A Pt_i center in zircon (ZrSiO4) was studied in HSE06 hybrid DFT (remark: a lower state may be missing; spin-orbit coupling matters here, and is left out; less sure for a partly filled d or f shell; the host's gap may be too narrow; this method missed its lab check), where its (2−/0) CTL above the VBM equals 5.02 eV and its (2−/0) CTL below the CBM equals 1.44 eV.
Within r2SCAN meta-GGA, P on Si's site next to a vacancy of N in β-Si3N4 (P63/m) (on the N site with 3 Si neighbours at a mean 1.74 Å, net spin 1 μB at charge -1 and 0 μB at charge -2) (remark: one charge is never the lowest (negative U); this method missed its lab check) is found to have a (2−/1−) CTL above the VBM of 3.63 eV and a (2−/1−) CTL below the CBM of 1.36 eV.